First-principles data

formula	system	functional	remark	result
AlN (10-10) surface, otherwise clean	reaction GeH4(g) + NH2* → NH(GeH3)* + H2(g) (exchange with a surface group; the molecule's Ge atom gives one of its own H atoms to the leaving group, and takes the surface's) at a surface Al atom, H on an adjacent N, 1.23 nm² surface cell	r2SCAN+rVV10	not checked against measurements; the reference surface relaxed to a lower form; the surface rearranged as it relaxed	E_ads of the unreacted molecule (negative = bound) -0.54 eV; E(separated products) − E(separated reactants) 0.27 eV; reaction energy ΔE, separated reactants → adsorbed products (before desorption) -0.02 eV; energy cost of desorbing the gaseous product from the surface 0.30 eV
α-cristobalite SiO2(101) with 4.9 × 10¹⁴ F atoms per cm²	ligand transfer F* + HCOOH → HCOO* + HF, which hands HCOO to a top Si atom (originally bonded to 3 O and 1 F), 1.63 nm² supercell	HSE06-D3(BJ)//r2SCAN+rVV10	not checked against measurements	adsorption energy E_ads prior to reaction, with negative values for exothermic adsorption -0.40 eV; energy of reaction between the separated reactants and the separated products 0.51 eV; reaction energy before product desorption, relative to the separated reactants 0.10 eV; desorption energy of the gaseous reaction product 0.41 eV
otherwise hydrogen-terminated diamond(110)	reaction C2H4(g) → C2H4* (addition to dangling bonds; one C atom bonds to each site) at two top atoms that face each other across a trough (bare C and bare C), 1.07 nm² supercell	HSE06-D3(BJ)//r2SCAN+rVV10	not checked against measurements	E_ads of the unreacted molecule (negative = bound) -0.19 eV; energy of the product relative to the separated reactants -3.90 eV
bare InP(110) surface	reaction ZnEt2 → ZnEt* + Et* (dissociative adsorption), 1.47 nm² supercell	HSE06-D3(BJ)//r2SCAN+rVV10	not checked against measurements	E_ads of the unreacted molecule (negative = bound) -1.28 eV; energy of the product relative to the separated reactants -1.64 eV; ΔE_rxn from the separated reactants to the product, at the most favourable site found -1.73 eV
H-terminated Ge(100)-(2×1) (one H per dimer atom)	etch step (*Ge)2(*GeH)Ge• + CCl4(g) → (*Ge)2(*GeH)GeCl + CCl3(g) (the dangling bond taking Cl from CCl4), cell area 1.28 nm²	rev-vdW-DF2//r2SCAN+rVV10	not checked against measurements	adsorption energy ΔE_ads of the unreacted species (more negative = more strongly bound) -0.32 eV; net energy change from isolated reactants to isolated products -0.73 eV; energy of the adsorbed products relative to the separated reactants -0.97 eV; energy required to desorb the volatile reaction product 0.23 eV
c(4×4)β reconstruction of clean GaAs(001)	reaction H2Se(g) → SeH* + H* (dissociative adsorption) at the two atoms of one dimer (bare As and bare As), mid-block dimer, 1.28 nm² periodic cell	rev-vdW-DF2//r2SCAN+rVV10	not checked against measurements	E_ads of the unreacted molecule (negative = bound) -0.21 eV; energy of the product relative to the separated reactants 0.55 eV
hydroxylated rutile SnO2(110), with 4.7 terminal OH and 4.7 bridging OH per nm²	reaction OH* + HCOOH → O2CH* + H2O (surface group's replacement), 1.29 nm² cell	RPBE//r2SCAN+rVV10	not checked against measurements; sensitive to the slab's thickness	E_ads of the unreacted molecule (negative = bound) -0.18 eV; E(separated products) − E(separated reactants) 0.26 eV; E(separated products, best site found) − E(separated reactants) 0.09 eV; reaction energy ΔE, separated reactants → adsorbed products (before desorption) -0.17 eV; energy cost of desorbing the gaseous product from the surface 0.43 eV
bare m-HfO2(001) surface	etch step Cl2(g) → Cl (on 1 Hf and 1 O) + Cl (on 2 Hf), with the surface's Hf-O formed, and Hf-O parted (Cl2 breaking its Cl-Cl bond), 1.06 nm² supercell	r2SCAN+rVV10	not checked against measurements; the surface is metastable, as it has a lower form	adsorption energy E_ads prior to reaction, with negative values for exothermic adsorption -0.81 eV; E(product) − E(separated reactants) -1.99 eV
(0001) surface of β-Si3N4 covered by 6.0 NH2 and 6.0 NH per nm²	reaction N-H* + Ni(acac)2 → N-Ni(acac)* + Hacac (first ligand exchange), 1.50 nm² supercell	HSE06-D3(BJ)//r2SCAN+rVV10	not checked against measurements	E_ads of the unreacted molecule (negative = bound) -1.61 eV; E(separated products) − E(separated reactants) 0.64 eV; E(separated products, best site found) − E(separated reactants) -0.37 eV; reaction energy ΔE, separated reactants → adsorbed products (before desorption) -0.20 eV; energy cost of desorbing the gaseous product from the surface 0.83 eV
SiC (4H polytype, (000-1) surface, each top C singly F-terminated)	etch step (*Si)3CF + H(g) → (*Si)2CHF + *Si• (H• breaking the C-Si back bond, from the C side), cell area 0.98 nm²	RPBE//r2SCAN+rVV10	not checked against measurements; on the hexagonally stacked one of this polytype's two terraces	adsorption energy ΔE_ads of the unreacted species (more negative = more strongly bound) 0.03 eV; E(product) − E(separated reactants) 0.13 eV; reaction energy ΔE at the best site identified (product minus isolated reactants) -0.14 eV
hydroxylated α-Al2O3(0001) slab carrying 15.3 bridging OH groups per square nanometre	reaction O-WF5* + H2O → O-WF4(OH)* + HF (co-reactant's ligand exchange; following O-H* + WF6 → O-WF5* + HF; the grafted W is bonded to one O of the surface), cell area 1.37 nm²	r2SCAN+rVV10	not checked against measurements	binding energy of the reactant to the surface (negative if bound) -0.72 eV; reaction energy at the best site found, after byproduct desorption and relative to the separated reactants -0.04 eV
Si(110) surface with each topmost Si atom bonded to one H atom	etch step (*Si)Si(OH)3 + H2O2(g) → *Si(OH) + Si(OH)4(g) (H2O2 breaking the last Si-Si back bond; once the site has reacted with 2 H2O), cell area 1.25 nm²	HSE06-D3(BJ)//r2SCAN+rVV10	not checked against measurements	adsorption energy ΔE_ads of the unreacted species (more negative = more strongly bound) -0.51 eV
sixfold-coordinated site on the α-AlF3 (01-12) surface	ligand transfer F* + NbCl5 → Cl* + NbFCl4, which hands Cl to a top Al atom (originally bonded to 6 F), 1.92 nm² supercell	HSE06-D3(BJ)//r2SCAN+rVV10	not checked against measurements	adsorption energy E_ads prior to reaction, with negative values for exothermic adsorption -1.70 eV; energy of reaction between the separated reactants and the separated products 0.11 eV; reaction energy before product desorption, relative to the separated reactants -1.51 eV; desorption energy of the gaseous reaction product 1.62 eV
(0001) surface of GaN, hydrogen-terminated away from the reaction site	reaction B(C2H5)3(g) + NH2* → NH(B(C2H5)2)* + C2H6(g) (exchange with a surface group; the two bonds swap partners) at a surface Ga atom, three out of four top-layer atoms carry H, as does an Ga next to the site, 1.05 nm² simulation cell	r2SCAN+rVV10	not checked against measurements; the surface rearranged as it relaxed	E_ads of the unreacted molecule (negative = bound) -1.12 eV; E(separated products) − E(separated reactants) -0.99 eV; reaction energy ΔE, separated reactants → adsorbed products (before desorption) -1.54 eV; energy cost of desorbing the gaseous product from the surface 0.55 eV
wurtzite-phase ZnO(10-10) carrying 3.0 terminal OH/nm², 3.0 bridging OH/nm² and 3.0 H2O/nm²	reaction O-H* + Ti(OiPr)4 → O-Ti(OiPr)3* + iPrOH (first ligand exchange), 1.34 nm² supercell	r2SCAN+rVV10	not checked against measurements	E_ads of the unreacted molecule (negative = bound) -1.65 eV; E(separated products) − E(separated reactants) -0.06 eV; E(separated products, best site found) − E(separated reactants) -0.91 eV; reaction energy ΔE, separated reactants → adsorbed products (before desorption) -1.41 eV; energy cost of desorbing the gaseous product from the surface 1.36 eV
clean InN(10-10)	reaction NH3(g) → NH2* + H* (dissociative adsorption; NH2 goes to the In atom and H to the N atom) at two top atoms that face each other across a trough (bare In and bare N), 1.61 nm² cell	rev-vdW-DF2//r2SCAN+rVV10	not checked against measurements	E_ads of the unreacted molecule (negative = bound) -1.33 eV; energy of the product relative to the separated reactants -1.49 eV
amorphous Si2N2O surface with 1.7 NH2/nm², 3.4 OH/nm² and 3.4 NH/nm²	etch step (*N)(*O)2Si(NH2) + HF(g) → (*N)(*O)2SiF + NH3(g) (HF replacing NH2), reacting Si: initial d(Si-O) = 1.63, 1.64 Å, d(Si-N) = 1.71, 1.72 Å, 1.71 Å bond broken, 1.18 nm² supercell	HSE06-D3(BJ)//r2SCAN+rVV10	not checked against measurements; one patch of a glass that a learned potential made; one site of one small amorphous model; the surface is metastable, as it has a lower form	adsorption energy ΔE_ads of the unreacted species (more negative = more strongly bound) -0.92 eV
uncovered amorphous InGaZnO4 surface	etch step CHF3(g) → CHF2 (on 1 O) + F (on 1 Ga), with the surface's O-Ga parted (CHF3 breaking its C-F bond), 1.16 nm² supercell	rev-vdW-DF2//r2SCAN+rVV10	not checked against measurements; one patch of a glass that a learned potential made	adsorption energy E_ads prior to reaction, with negative values for exothermic adsorption -0.54 eV; E(product) − E(separated reactants) -1.66 eV
Si0.5Ge0.5(100)-(2×1), with one F on each dimer atom	etch step F2(g) → F (on a further Ge and a further Ge) + F (on the site's neighbour Ge), with the surface's Ge-Ge parted (the first reaction of F2 near the Si-Ge back bond of (*Ge)(*GeF)(*Si)SiF), near the site: one Ge that starts bonded to Si at 2.39, Ge at 2.44, Ge at 2.44 and Ge at 2.45 Å, 1.22 nm² cell	r2SCAN+rVV10	not checked against measurements; one random arrangement of the alloy	adsorption energy ΔE_ads of the unreacted species (more negative = more strongly bound) -0.29 eV; E(product) − E(separated reactants) -4.75 eV
bare α-MoO3(010)	ligand transfer O* + CH3COCl → O-CO(CH3)* + Cl*, which hands Cl to a top Mo atom (originally bonded to 6 O), 1.29 nm² cell	HSE06-D3(BJ)//r2SCAN+rVV10	not checked against measurements; the slab may be too thin	adsorption energy E_ads prior to reaction, with negative values for exothermic adsorption -0.35 eV; E(product) − E(separated reactants) 0.49 eV
clean InAs(001)-β2(2×4)	reaction Ga(CH3)3(g) → Ga(CH3)2* + CH3* (dissociative adsorption; Ga(CH3)2 goes to the As atom and CH3 to the In atom) at a threefold atom at the trench's edge and the dimer atom that it bears (bare In and bare As), 2.96 nm² cell	HSE06-D3(BJ)//r2SCAN+rVV10	not checked against measurements	E_ads of the unreacted molecule (negative = bound) -0.92 eV; energy of the product relative to the separated reactants -1.38 eV